Within r2SCAN+U, BiCuO(AsO4) (space group P-1) is found to have an electrons per atom (filled shells, Bi 6s) of 1.7, a band centre from the valence band top (filled shells, Bi 6s) of -8.12 eV, an electrons per atom (filled shells, Bi 6p) of 1.4, a band centre from the valence band top (filled shells, Bi 6p) of -3.50 eV, an electrons per atom (filled shells, Cu 3d) of 9.2 and a band centre from the valence band top (filled shells, Cu 3d) of -2.98 eV.
Within r2SCAN+rVV10, monoclinic KAgHgBr5 (space group No. 15) is found to have an electrons per atom (filled shells, Br 4p) of 5.5 and a band centre from the Fermi level (filled shells, Br 4p) of -1.96 eV.
rhombohedral LuUO4 (space group No. 166) was studied in r2SCAN+U, where its electrons per atom (filled shells, Lu 5d) equals 1.1, its band centre from the valence band top (filled shells, Lu 5d) equals -4.28 eV, its electrons per atom (filled shells, Lu 4f) equals 14, its band centre from the valence band top (filled shells, Lu 4f) equals -3.49 eV, its electrons per atom (filled shells, U 6d) equals 1.5 and its band centre from the valence band top (filled shells, U 6d) equals -5.05 eV.
Within DFT (r2SCAN), cubic K2CeTeO6 (space group No. 225) is found to have an electrons per atom (filled shells, K 3p) of 6.0, a band centre from the valence band top (filled shells, K 3p) of -11.40 eV, an electrons per atom (filled shells, Ce 5d) of 1.5, a band centre from the valence band top (filled shells, Ce 5d) of -2.86 eV, an electrons per atom (filled shells, Ce 4f) of 0.9 and a band centre from the valence band top (filled shells, Ce 4f) of -1.52 eV.
Within r2SCAN+rVV10, FrSn2Cl5 (space group I4/mcm) is found to have an electrons per atom (filled shells, Sn 5s) of 1.9, a band centre from the valence band top (filled shells, Sn 5s) of -4.20 eV, an electrons per atom (filled shells, Sn 5p) of 1.4, an electrons per atom (filled shells, Cl 3p) of 5.5 and a band centre from the valence band top (filled shells, Cl 3p) of -2.10 eV.
Within r2SCAN+rVV10, monoclinic Cs2VTe2Se (space group No. 12) is found to have an electrons per atom (filled shells, Te 5p) of 4.8, a band centre from the valence band top (filled shells, Te 5p) of -1.49 eV, an electrons per atom (filled shells, Se 4p) of 4.7 and a band centre from the valence band top (filled shells, Se 4p) of -2.79 eV.
Sr3Ca2Pt2 (space group C2/c) was studied in DFT (r2SCAN), where its electrons per atom (filled shells, Pt 5d) equals 9.6 and its band centre from the Fermi level (filled shells, Pt 5d) equals -2.99 eV.
Within r2SCAN+rVV10, trigonal PbErInCl6 (space group No. 163) is found to have an electrons per atom (filled shells, In 5p) of 0.7, an electrons per atom (filled shells, Cl 3p) of 5.4 and a band centre from the valence band top (filled shells, Cl 3p) of -2.68 eV.